We ran r2SCAN on trigonal Ge9 Si7 (P3m1, trigonal) (+2.4% uniaxial deformation along [0001]) and found that its elastic strain energy is 7.237 meV/atom and its uniaxial normal stress (compression negative) is 4.423 GPa.

When tetragonal N3 Nb1 Ti2 (I4/mmm, tetragonal) is calculated with PBEsol, the density of electronic states g(E) within roughly 0.2 eV on either side of the Fermi level is 0.422 states/eV per atom, the G_VRH is 184.7 GPa, the VRH Young's modulus is 462.4 GPa, the stiffness matrix element C11 is 547.4 GPa, the stiffness matrix element C12 is 250.2 GPa and the stiffness matrix element C13 is 132.2 GPa.

We ran r2SCAN on rhombohedral Bi1 Br6 Cs1 Na2 (R3, rhombohedral) (ε_biax = -1.2% in the (0001) plane) and found that its calculated bandgap energy is 3.97 eV.

We ran r2SCAN on monoclinic Be2 Bi3 Sb1 Si2 (C2, monoclinic) and found that its mean atomic volume is 26.5 Å3/atom.

We ran SOGGA on chalcopyrite copper indium sulfide (I-42d, tetragonal) (ε_biax = +1% in the (001) plane) and found that its calculated bandgap energy is 0.00 eV. Experiment gives unstrained CuInS2 (I-42d) a band gap of 1.53 eV (bulk).

When rhombohedral Al1 Ga2 In1 O6 (R-3, rhombohedral) is calculated with PET-OMat-S+D3(BJ) (machine-learned potential) (remark: without LO-TO splitting), the ω_max(Γ) is 673 1/cm.

When PbSe2 (Pnnm) is calculated with sX-LDA, the mean atomic volume is 30.5 Å3/atom.

When eta-AuSn4 (Ccce, orthorhombic) (ε_biax = +1.6% in the (010) plane) is calculated with r2SCAN+SOC, the density of electronic states g(E) within roughly 0.2 eV on either side of the Fermi level is 0.426 states/eV per atom, the elastic strain energy is 2.752 meV/atom and the average in-plane stress (σ_xx + σ_yy)/2 (tensile > 0) is 1.083 GPa.

When tetragonal B2 Nb1 W2 (P4/mbm, tetragonal) is calculated with PBEsol, the bulk elastic modulus is 314 GPa.

We ran MGGAC on rhombohedral Ca1 La1 N1 S1 (R3m, rhombohedral) and found that its electron band mass is 0.62 m_e.

When Nb4W3Al (Pmmm) is calculated with PBEsol, the lowest zone-centre optic mode frequency (negative when imaginary) is 78.04 1/cm, the e-ph coupling constant is 0.319 and the mean free path of electrons at 300 K is 8.494 nm.

When tetragonal Mg3BN3 (magnesium boron nitride) (P4/mmm, tetragonal) (P = 4 GPa) is calculated with r2SCAN, the calculated bandgap energy is 0.62 eV.

When monoclinic Be1 Pb3 S4 (C2/m, monoclinic) is calculated with HSE06, the transverse sound velocity v_t of the polycrystalline aggregate is 1.628 km s⁻¹ and the Debye temperature Θ_D from the average sound velocity is 180.5 K.

When Cd3Zn3SeTe5 (P3m1) (at 0.5 GPa) is calculated with PBEsol, the lowest zone-centre optic mode frequency (negative when imaginary) is 19.68 1/cm.

We ran PET-OMAD-S (machine-learned potential) on orthorhombic Cu1 Sc4 Sn4 Zn3 (Imm2, orthorhombic) and found that its lowest zone-centre optic mode frequency (negative when imaginary) is -78.02 1/cm.

We ran r2SCAN on triclinic Ba1 Pt1 Se6 (P-1, triclinic) and found that its mean atomic volume is 34.3 Å3/atom.